Simulation summary

[DD-r²SCANH] monoclinic C4HN5 (P2_1/c), pressure: 6 GPa: computed E_g (direct) = 6.067 eV
[r2SCAN meta-GGA] rhombohedral Rh4Ni (R-3m): electronic density of states near the Fermi level (within about 0.2 eV) = 1.250 states/eV per atom, spin polarization near the Fermi level = -13.57 %, maximum spin magnetic moment on a single atom = 0.884 μB
[DFT (PBEsol)] tetragonal GeTiO3 (P4mm): strong-absorption onset (α = 10 μm⁻¹) = 2.788 eV, reflectance (589 nm) = 23.42 %, 589 nm refractive index = 2.876, absorption index k at 589 nm = 0.000, 193 nm refractive index = 2.720, absorption index k at 193 nm = 2.163
[EV93] tetragonal Na2H4ScO4Cl (P4/nmm): average ε_∞ = 2.420, n_avg (long-wavelength limit, mean over directions) = 1.556, linear birefringence (e-ray index minus o-ray index) = -0.033
[DFT-LDA] Ru3Ir4Co (Amm2), +3% uniaxial strain along [100]: electronic density of states near the Fermi level (within about 0.2 eV) = 1.135 states/eV per atom
[DFT (PBEsol)] monoclinic Al6N3As2Sb (Cm), fixed Ga6N3As2Sb cell: electronic density of states near the Fermi level (within about 0.4 eV) = 0.124 states/eV per atom
[DFT-LDA] monoclinic Bi5SiS5 (C2/m): E_form = -0.2 eV atom⁻¹
[TPSS] tetragonal MnRh2Ga (I4/mmm): total magnetic moment per atom = 1.0 μB per atom
[DFT (PBEsol)] tetragonal SmSnO (P4/nmm): total magnetic moment per atom = 1.8 μB per atom
[r2SCAN meta-GGA] TiPt3Al5 (Imm2), +2% uniaxial strain along [100]: distance from Ti to its farthest first-shell neighbor = 2.586 angstrom, mean ε_trans = -0.625 %
[HSE03] trigonal ScHf2N3 (P-3m1): electronic density of states near the Fermi level (within about 0.2 eV) = 0.215 states/eV per atom
[DFT (PBEsol)] tetragonal Sc3Ni2Zn (P4/mmm): K_0 = 104 GPa